First-principles data

Within rev-vdW-DF2//r2SCAN+rVV10, a neutral P atom on C's site in H-covered diamond(110) (1.07 nm² cell) (remark: r2SCAN+rVV10 missed its lab check; a carrier lies partly on the slab's underside; its electronic state is in doubt) is found to have a surface segregation energy from the fifth atomic layer (negative if favorable) of -1.66 eV, an E_seg (atomic layer 5 → 2, negative = favorable) of -0.49 eV, an E_seg (atomic layer 5 → 3, negative if favorable) of -0.13 eV, an E_seg, L5 → L4 (negative if favorable) of -0.03 eV and a segregation energy from the fifth atomic layer to the top atomic layer, with that site's H gone to the gas as ½ H2 (negative if favourable) of -3.10 eV.
BH2(ad) on a Mo(321) slab preloaded with 1.8 acac ligands per nm² (1.67 nm² cell, acac: acetylacetonate) was studied in rev-vdW-DF2 (remark: this method missed its lab check on clean surfaces; the layer has a lower arrangement that the search missed), where its reaction energy of formation from gaseous BH3 and gaseous H2 equals -2.79 eV.
Within DFT-HSE06, the Hf–vacancy complex (Hf(La)–V(O)) in A-La2O3 (charge -2, spin 3/2, on the O site with 4 La at a mean 2.39 Å, about C3v symmetry, nucleus: O with 4 La at 2.35 to 2.48 Å, 5.89 Å from the atom with the most spin) (remark: the ground state is unsure) is found to have an oxygen-17 hyperfine interaction tensor eigenvalue closest to zero of -2.01 MHz, a principal component of A(¹⁷O) with the second-largest magnitude of -2.01 MHz, a largest-magnitude principal value of the ¹⁷O hyperfine tensor of -2.71 MHz and a core correction A1c to the ¹⁷O Fermi-contact hyperfine coupling of 0.14 MHz.
Within r2SCAN on HSE06 geometries, Fe at the Si position in 3C-SiC in F-43m, cubic (3C polytype, charge -1, spin 5/2, about Td symmetry, nucleus: Si with 4 C at 1.88 to 1.89 Å, 4.35 Å from the atom with the most spin, mean of 6 alike) (remark: the isotropic part lacks core polarization) is found to have an isotropic hyperfine constant a(²⁹Si) of -0.17 MHz and a b(²⁹Si) (A∥ = a + 2b) of -0.17 MHz.